Calculated properties

[DFT-LDA] Co2P (I4/mmm, No. 139), neutral Co vacancy defect (VCo), (001) biaxial strain ε = +1.5%, 24-atom cell, Co-rich limit: formation enthalpy = 1.69 eV
[DFT (PBE)] ordered GaSb0.5As0.5 (P3m1, No. 156), neutral As vacancy defect (VAs) (site 1 of 3), 36-atom simulation cell, with respect to the elemental phases (remark: doubtful): formation enthalpy = 2.79 eV
[rev-vdW-DF2] ScAl2GaO6 (R3), neutral H interstitial, 40-atom cell, from the pure elements (remark: doubtful: it includes the strain energy of another functional's geometry): formation enthalpy = 3.16 eV
[r2SCAN meta-GGA] WMo3Te8 (P-6m2), neutral Te vacancy (site 4 of 4), 36-atom cell, from the pure elements (remark: doubtful: it includes the strain energy of another functional's geometry): formation enthalpy = 1.76 eV
[optB88-vdW] TaSiC2 (R3m, No. 160), neutral C on the Si site (CSi), 28-atom simulation cell, with respect to the elemental phases (remark: doubtful: it includes the strain energy of another functional's geometry): formation enthalpy = 4.21 eV
[DFT (PBEsol)] mitrofanovite Pt3Te4 (R-3m), neutral Pt vacancy (next to 3 Pt and 3 Te), 28-atom cell, Te-rich (remark: doubtful: it includes the strain energy of another functional's geometry): formation enthalpy = 1.37 eV
[r2SCAN meta-GGA] Hf4N3 (I4/mmm, No. 139), neutral N vacancy defect (VN) (site 2 of 2), Hf-rich case, periodic cell with 35 atoms: formation enthalpy = 0.09 eV
[DFT (PBE)] V2FePd (P4/mmm), neutral Fe vacancy, 32-atom cell, from the pure elements: formation enthalpy = 2.14 eV
[r2SCAN+D3(BJ)] WSSe (P-6m2), neutral S vacancy (site 2 of 2), 48-atom cell, from the pure elements: formation enthalpy = 3.87 eV
[PET-OMat-S (machine-learned potential)] Ni2Si (Pnma, No. 62), neutral Si on the Ni site (SiNi) (site 1 of 2), Ni-rich case, periodic cell with 24 atoms: formation enthalpy = 3.16 eV
[PET-OMat-S (machine-learned potential)] KMgAs (P4/nmm), neutral As vacancy, 24-atom cell, from the pure elements: formation enthalpy = 3.14 eV
[PET-MAD-S 1.6 (machine-learned potential)] Au (I4/mmm, No. 139), neutral interstitial C atom (C_i), biaxially strained by +1.6% in the (001) plane, supercell of 27 atoms, pure-element chemical potentials: formation enthalpy = 4.36 eV
[rev-vdW-DF2] ordered Sn0.0625Ge0.5625Si0.375 (P3m1, No. 156), neutral Ge vacancy defect (VGe) (site 8 of 9), 48-atom simulation cell, with respect to the elemental phases (remark: doubtful: it includes the strain energy of another functional's geometry): formation enthalpy = 2.54 eV
[r2SCAN meta-GGA] TaWSi4 (Cmmm), neutral Ta-on-W antisite, 36-atom cell, from the pure elements: formation enthalpy = -0.27 eV
[DFT (PBE)] B3 AlAs, neutral Al on the As site (AlAs), Al-rich case, periodic cell with 32 atoms: formation enthalpy = 2.79 eV
[DFT (PBEsol)] TiNbC2 (R-3m, No. 166), neutral C vacancy defect (VC), 28-atom simulation cell, with respect to the elemental phases: formation enthalpy = 0.32 eV
[DFT (PBEsol)] LiHg3 (P63/mmc, No. 194), neutral Hg on the Li site (HgLi), Hg-rich case, periodic cell with 24 atoms: formation enthalpy = 0.24 eV
[DFT (PBE)] SnBiSbTe4, neutral Te on the Bi site (TeBi) in a sheet, 28-atom simulation cell, with respect to the elemental phases: formation enthalpy = 1.29 eV
[DFT (PBEsol)] ordered WGe0.5Si1.5 (Cmmm, No. 65), neutral W vacancy defect (VW) (next to 10 Si), 24-atom simulation cell, with respect to the elemental phases: formation enthalpy = 3.53 eV
[r2SCAN meta-GGA] Cu4SnP10 (R3m), neutral Cu vacancy (3-fold site), 30-atom cell, from the pure elements: formation enthalpy = 1.54 eV
[PW91] MgHfO3 (R3c, No. 161), neutral Hf vacancy defect (VHf), 40-atom simulation cell, with respect to the elemental phases (remark: doubtful: it includes the strain energy of another functional's geometry): formation enthalpy = 16.46 eV
[r2SCAN meta-GGA] AlGaB4N6 (Pm), neutral F interstitial, 24-atom cell, from the pure elements: formation enthalpy = 2.95 eV
[DFT (PBEsol)] Ba2NbTiO6 (P4/mmm), neutral O vacancy (next to 1 Nb and 1 Ti), 30-atom cell, from the pure elements: formation enthalpy = 6.24 eV
[DFT (PBEsol)] SC16 GaAs, neutral Ga vacancy defect (VGa), Ga-rich case, periodic cell with 32 atoms (remark: doubtful: it includes the strain energy of another functional's geometry): formation enthalpy = 2.12 eV